{"formula": "MgZnI4", "sg": "P2/m, #10", "xc": "HSE06@PBE", "calculated band gap [eV]": 2.88}